Simulation summary

Crystal  Space group  Case  Functional  Result
CaMgAuIn  Cmc21  -  DFT-r2SCAN  V/N 23 A^3/atom
YRu2Zn2C  P4/mmm  -  MACE-MPA-0 (machine-learned potential)  single-crystal elastic constant C44 55.95 GPa; ν_VRH 0.315
Pt6Ni5P  Immm  Pd atom occupying a Ni lattice site (PdNi) (site 3 of 3), 20% Pd doping  PBEsol+DMFT  largest long-lived d-shell local moment in the paramagnetic state 0.578 μB; instantaneous d-shell moment (maximum over sites) 1.060 μB
BaIn2S2Se2  Cccm  neutral Se vacancy, 28-atom cell  HSEsol  calculated width of the largest electronic gap close to EF 1.624 eV; calculated E_gap (HOMO-LUMO) 1.624 eV